DFT results

PBE+D3(BJ) predicts that Zn3GaAlN4 (Cc) has a hole effective mass m_h* harmonically averaged over directions of 0.913 mₑ.
DFT-PBEsol gives MgCdZn₂Te₄ (No. 8) a hole effective mass m_h* harmonically averaged over directions of 0.229 mₑ, an arithmetic mean of the Voigt and Reuss shear moduli of 17.19 GPa, an isotropic Young's modulus in the Voigt–Reuss–Hill (VRH) scheme of 45.63 GPa, a Hill-averaged Poisson ratio of 0.328 and a speed of sound (longitudinal, polycrystalline) of 3.572 km s⁻¹.
DFT-PBE gives Na3AgGe2S6 (P1) (remark: doubtful) a hole effective mass m_h* harmonically averaged over directions of 1.658 mₑ.
DFT-r2SCAN predicts that Li₂BaCaH₆ (No. 225) has a hole effective mass m_h* harmonically averaged over directions of 0.369 mₑ.
DFT (LDA) predicts that a sheet of SnGeS4 (I41/a) (1 layer) (remark: doubtful) has a hole effective mass m_h* harmonically averaged over directions of 0.681 mₑ.
optB86b-vdW predicts that a 2D sheet of WMoS₃Se (No. 6) (layer number N = 1) has a hole effective mass m_h* harmonically averaged over directions of 0.533 mₑ.
DFT (LDA) predicts that NaLi3Ga4S8 (P-4) has a hole effective mass m_h* harmonically averaged over directions of 0.579 mₑ.
DFT (LDA) gives a sheet of CdCl2 (R-3m) (1 layer) a hole effective mass m_h* harmonically averaged over directions of 1.036 mₑ.
DFT-PBE gives MgZn₃Si₄N₈ (No. 1) a hole effective mass m_h* harmonically averaged over directions of 1.133 mₑ.
PBE+D3(BJ) gives InGaSe2 (P63mc) a hole effective mass m_h* harmonically averaged over directions of 0.137 mₑ, an arithmetic mean of the Voigt and Reuss shear moduli of 16.25 GPa, an isotropic Young's modulus in the Voigt–Reuss–Hill (VRH) scheme of 41.03 GPa, a C11 of 74.43 GPa and a C12 of 22.07 GPa.
DFT-r2SCAN predicts that Ga₃BP₄ (No. 215) has a hole effective mass m_h* harmonically averaged over directions of 0.308 mₑ.
mBJ predicts that clinopyroxene calcium magnesium disilicate (remark: doubtful) has a hole effective mass m_h* harmonically averaged over directions of 2.829 mₑ.
DFT (LDA) gives InAl₃O₆ (No. 146) a hole effective mass m_h* harmonically averaged over directions of 2.041 mₑ.
DFT-PBEsol gives Sc₂GeSiO₇ (No. 8) (remark: doubtful) a hole effective mass m_h* harmonically averaged over directions of 2.843 mₑ.
DFT-PBE predicts that Ga₆P₃SbAs₂ (No. 5) has a hole effective mass m_h* harmonically averaged over directions of 0.099 mₑ, an arithmetic mean of the Voigt and Reuss shear moduli of 42.72 GPa, an isotropic Young's modulus in the Voigt–Reuss–Hill (VRH) scheme of 105.0 GPa, a highest zone-center phonon frequency of the computed cell of 334.6 cm^-1, an energy relative to the composition-weighted average of Ga₂PSb and Ga₂PAs in their P4̄m2 forms of 4.316 meV per atom and a Hill-averaged Poisson ratio of 0.229.
RPBE predicts that Mg₃ZnSn₂Si₂O₁₂ (No. 146) (remark: doubtful) has a hole effective mass m_h* harmonically averaged over directions of 3.550 mₑ.